Crystal  Space group  Method  Result  experiment
C14H14IN3  P-1  r²SCAN+rVV10 shifted to the HSE06 gap  refractive index at long wavelengths 1.93; electronic permittivity 3.74; refractive index at 589 nm 2.08; birefringence at long wavelengths 0.540; birefringence at 589 nm 0.729; onset of direct absorption at 1 per μm 2.51 eV  -
PtSe2Br6  P-1  r²SCAN+rVV10 shifted to the HSE06 gap  refractive index at long wavelengths 2.41; electronic permittivity 5.81; refractive index at 589 nm 2.70; birefringence at long wavelengths 0.481; birefringence at 589 nm 0.762; onset of direct absorption at 1 per μm 2.45 eV  -
LaCu2InO4  P-3m1  r²SCAN shifted to the HSE06 gap  refractive index at long wavelengths 2.09; electronic permittivity 4.36; refractive index at 589 nm 2.20; birefringence at long wavelengths 0.133; birefringence at 589 nm 0.197; onset of direct absorption at 1 per μm 2.36 eV  -
MnSn2F11  C2  r²SCAN+U shifted to the HSE06 gap  refractive index at long wavelengths 1.55; electronic permittivity 2.41; refractive index at 589 nm 1.58; birefringence at long wavelengths 0.060; birefringence at 589 nm 0.068; Abbe number 27  -
Cs6CdCl8  Fm-3m  r²SCAN+rVV10 shifted to the HSE06 gap  refractive index at long wavelengths 1.57; electronic permittivity 2.47; refractive index at 589 nm 1.59; Abbe number 44; onset of direct absorption at 1 per μm 5.39 eV; computed onset above band gap 0.18 eV  -
La2Ti2O5Se2  C2/m  r²SCAN shifted to the HSE06 gap  refractive index at long wavelengths 2.48; electronic permittivity 6.15; refractive index at 589 nm 2.69; birefringence at long wavelengths 0.171; birefringence at 589 nm 0.313; onset of direct absorption at 1 per μm 2.03 eV  -
Na3AlS3  P21/c  r²SCAN shifted to the HSE06 gap  refractive index at long wavelengths 1.92; electronic permittivity 3.69; refractive index at 589 nm 1.98; birefringence at long wavelengths 0.035; birefringence at 589 nm 0.040; Abbe number 23  -
C17H15N3  P-1  r²SCAN+rVV10 shifted to the HSE06 gap  refractive index at long wavelengths 1.89; electronic permittivity 3.58; refractive index at 589 nm 2.00; birefringence at long wavelengths 0.511; birefringence at 589 nm 0.626; Abbe number 8.7  -
Cd2PbSb2  P-3m1  r²SCAN+rVV10 shifted to the HSE06 gap  refractive index at long wavelengths 5.82; electronic permittivity 33.9; refractive index at 589 nm 5.76; birefringence at long wavelengths 0.821; birefringence at 589 nm 2.240; onset of direct absorption at 1 per μm 0.81 eV  -
Cu2ScO4  C2/c  r²SCAN shifted to the HSE06 gap  refractive index at long wavelengths 2.71; electronic permittivity 7.32; refractive index at 589 nm 3.84; birefringence at long wavelengths 0.530; birefringence at 589 nm 1.051; onset of direct absorption at 1 per μm 1.99 eV  -
ZnSe (zinc monoselenide)  -  r²SCAN shifted to the HSE06 gap  refractive index at long wavelengths 2.46; electronic permittivity 6.06; refractive index at 589 nm 2.63; onset of direct absorption at 1 per μm 2.44 eV; computed onset above band gap 0.03 eV; onset of direct absorption at 10 per μm 3.69 eV  refractive index = 2.4 (infrared), electronic permittivity = 6.2 (zincblende, 300 K)
NpMoO4(OH)2  P-1  r²SCAN shifted to the HSE06 gap  refractive index at long wavelengths 2.50; electronic permittivity 6.24; refractive index at 589 nm 3.30; birefringence at long wavelengths 0.695; birefringence at 589 nm 1.515; onset of direct absorption at 1 per μm 2.00 eV  -
C4H12ORe  C2/c  r²SCAN+rVV10 shifted to the HSE06 gap  refractive index at long wavelengths 1.77; electronic permittivity 3.14; refractive index at 589 nm 1.81; birefringence at long wavelengths 0.045; birefringence at 589 nm 0.044; Abbe number 30  -
C18H34N4O10U  P-1  r²SCAN+rVV10 shifted to the HSE06 gap  refractive index at long wavelengths 1.63; electronic permittivity 2.66; refractive index at 589 nm 1.66; birefringence at long wavelengths 0.089; birefringence at 589 nm 0.113; Abbe number 32  -
AlPoCl  Pnnm  r²SCAN shifted to the HSE06 gap+SOC  refractive index at long wavelengths 2.40; electronic permittivity 5.78; refractive index at 589 nm 2.64; birefringence at long wavelengths 0.350; birefringence at 589 nm 0.588; onset of direct absorption at 1 per μm 2.46 eV  -
Cs2CeO3  Cmc21  r²SCAN shifted to the HSE06 gap  refractive index at long wavelengths 1.84; electronic permittivity 3.40; refractive index at 589 nm 1.89; birefringence at long wavelengths 0.069; birefringence at 589 nm 0.085; Abbe number 23  -